{"formula": "the aqueous cleavage of the Si-Si bond of Si(SiH3)2(OH)-SiH3 (a cluster model of silicon) by water (helped by NH3)", "case": "3 further explicit waters, etchant at 1 mol/L, associative path", "xc": "PBE0-D3(BJ)/SMD//B3LYP-D4", "remark": "this method missed its lab check", "G(reactant complex) − G(separated reactants) at 25 °C [kJ mol⁻¹]": 8.0, "ΔG at 25 °C from the separated reactants to the first transition state (Si–O bond formation with hydrogen transfer) [kJ mol⁻¹]": 62.4, "ΔG for forming the first intermediate, an adduct, from the separate reactants at 25 °C [kJ mol⁻¹]": 51.7, "free energy of intermediate 2, with the bond cleaved and a new group on the centre, relative to the isolated reactants at 25 °C [kJ mol⁻¹]": 40.1, "Gibbs free energy of TS3 (H transfer) relative to the separated reactants at 25 °C [kJ mol⁻¹]": 38.1, "ΔG of the product complex vs. separated reactants (25 °C) [kJ mol⁻¹]": -55.0}
{"formula": "cyclo-CCCHCHCHCH adsorption structure on Mo(111)", "xc": "rev-vdW-DF2", "remark": "this method missed its lab check", "E_f (vs. CH₄(g), H₂(g)) [eV]": 5.00}
{"formula": "clean (100) surface of TiN", "case": "reaction Ru(dmbd)(CO)3 → Ru(CO)3* + dmbd* (Ru(dmbd)(CO)3 = tricarbonyl(2,3-dimethylbutadiene)ruthenium) at a full inhibitor layer of aniline (bound by aniline → C6H6N* + ½ H2; 4.5 per nm²), cell footprint 1.78 nm²", "xc": "rev-vdW-DF2//r2SCAN+rVV10", "remark": "not checked against measurements; from a constrained structure, not a true saddle; the inhibitors move aside, over an unknown barrier", "ETS relative to the separated reactants [eV]": 5.85, "inhibitor-induced shift in transition-state energy (inhibited minus uninhibited surface, each at its best site) [eV]": 6.35}
{"formula": "gas-phase OH⁺ formation via e⁻ + IrO(OH) → IrO + OH⁺ + 2e⁻", "xc": "PBE0-D3(BJ)//ωB97X-D3(BJ)", "remark": "not checked against measurements; a ground state's spin is unsure", "thermochemical onset at 0 K [eV]": 17.27}
{"formula": "Cu", "sg": "Fm-3m", "case": "Y on Cu's site", "xc": "GGA-PBEsol", "remark": "this method missed its lab check", "isotropic elastic dipole (positive for lattice expansion) [eV]": 16.4}
{"formula": "amorphous SiO₂ with one OH group per six Si atoms (Si₃₆O₇₅H₆ model)", "case": "over 5 realizations of a 117-atom cell", "xc": "PBE0-D3(BJ) on r2SCAN+rVV10 geometries", "remark": "the glass is a bond-switching model", "computed median separation of the highest occupied and lowest unoccupied states at Γ, including tail states [eV]": 8.20}
{"formula": "the gas-phase reaction [Ga(NEtMe)]2 → 2 Ga(NEtMe)", "xc": "PBE0-D3(BJ)", "remark": "not checked against measurements", "reaction enthalpy for dissociation at 298 K [kJ mol⁻¹]": 86.3, "entropy of reaction, ΔS_rxn (T = 298 K, P = 1 bar) [J/(mol K)]": 193}
{"formula": "CaRh₂P₂", "sg": "No. 139", "case": "r2SCAN-relaxed structure", "xc": "PBEsol + Boltzmann transport with a constant mean free path", "remark": "the same calculation in r2SCAN missed its lab check; so anisotropic that a polycrystal's value can lie far from the mean", "low-field ordinary Hall constant at 295 K for a field applied along the a direction (positive if hole-like) [×10⁻¹⁰ m³/C]": 0.910, "ordinary Hall coefficient R0 in the low-field limit (T = 295 K, H ∥ c, negative for electrons) [×10⁻¹⁰ m³/C]": 2.23, "direction-averaged ordinary low-field Hall coefficient RH at 295 K (negative for electrons) [×10⁻¹⁰ m³/C]": 1.35}
{"formula": "diffusion of the Mo self-interstitial along the (112)[1-10] symmetric tilt grain boundary in C11b MoSi2", "xc": "r²SCAN", "remark": "not checked against measurements; a path might leave an antisite behind", "Em along [11-1] [eV]": 2.75, "excess migration barrier over bulk for the easiest direction [eV]": 0.92, "migration barrier in the easiest direction minus the bulk's, plus the segregation energy [eV]": -5.01}
{"formula": "a-Si₃N₄ with 4.3 NH₂/nm² and 4.3 NH/nm²", "case": "reaction [C2H3O2]* + Ru(tmm)(CO)3 → [C2H3O2]Ru(tmm)(CO)2* + CO (Ru(tmm)(CO)3 = tricarbonyl(trimethylenemethane)ruthenium) at a full inhibitor layer of acetic acid (bound by AcOH + NH2* → C2H3O2* + NH3; 4.3 per nm²), less one molecule per cell,, cell footprint 1.16 nm²", "xc": "HSE06-D3(BJ)//r2SCAN+rVV10", "remark": "not checked against measurements; an unconfirmed saddle; its edge-sharing tetrahedra may be unusually reactive; one patch of a glass that a learned potential made; the slab has a lower form", "ETS relative to the separated reactants [eV]": 1.09, "activation barrier relative to the adsorbed state [eV]": 1.76}
{"formula": "gas-phase dissociation SbH2(NMe2)⁺ → SbH2⁺ + NMe2", "xc": "ωB97M-V//ωB97X-D3(BJ)", "remark": "not checked against measurements", "reaction energy for dissociation at 0 K [eV]": 3.05}
{"formula": "RuCp2 adsorbed on bare α-Al2O3(0001)", "case": "adsorbed without dissociation, 0.73/nm²", "xc": "r2SCAN+rVV10", "distortion energy of the surface on adsorption [eV]": 0.69, "adsorbate deformation energy [eV]": 0.28, "interaction energy of adsorbate and substrate frozen in their adsorbed geometries [eV]": -2.33, "dispersion component of the adsorption energy from the nonlocal correlation functional [eV]": -0.56}
{"formula": "O(Hf)3 dangling-bond defect near the a-HfO₂/ML-WS₂ interface", "case": "a-HfO₂ side of interface 2, d = 1.5 Å", "xc": "HSE06+D3(BJ)", "remark": "one site in one model; the defect moves or rebonds away from this site; this method missed its lab check; includes rebonding", "ΔQ (+1/-1) [amu^½ Å]": 9.4}
{"formula": "InGaZnO₄ in a low-density amorphous state at 5.24 g/cm³", "case": "In atom (bonded to 5 O; 3.60 Å from the defect) at an O vacancy (charge 0; the missing O was bonded to 1 In, 1 Ga and 1 Zn; nearest metals Ga at 1.5 Å, Zn at 1.7 Å, In at 2.3 Å, Zn at 3.0 Å and Zn at 3.2 Å)", "xc": "r²SCAN", "remark": "not checked against measurements; a learned potential made the glass; the structure isn't a minimum in HSE06; with the core hole its sign may differ", "In 1s binding energy shift in the initial-state approximation, relative to the In mean in the pristine film [eV]": -0.06, "change in the atom's initial-state In 1s binding energy on introducing the defect [eV]": -0.02}
{"formula": "gas-phase dissociative ionization e⁻ + MoO2Cl(OEt) → MoO2Cl + OEt⁺ (rearranged) + 2 e⁻", "xc": "CCSD(T)//ωB97X-D3(BJ)", "remark": "not checked against measurements; some of this molecule's thresholds have a large triples correction", "thermochemical onset at 0 K [eV]": 10.59}
{"formula": "a-SiC:H with 42 at.% H (modeled as Si₄₀C₄₄H₆₀)", "case": "reaction Si-C + NH3 → Si-NH2 + H-C of one molecule with one Si-C bond, mean value for 3 representative bonds", "xc": "rev-vdW-DF2 on r2SCAN+rVV10 geometries", "remark": "the same calculation in r2SCAN+rVV10 missed its lab check on reaction energies; the glass is a bond-switching model", "ΔE_rxn (vs. free molecule + empty glass, negative = favourable) [eV]": 1.85}